Cu4B4TeSe7 (P1), gap: HSE06, wavelength: 450, period: 100, width: 30, height: 150 / Meep, on r²SCAN with the gap of HSE06 / wire-grid polarizer extinction ratio at 450 nm: 1.4 dB / TM transmittance of the wire-grid polarizer at 450 nm: 97 %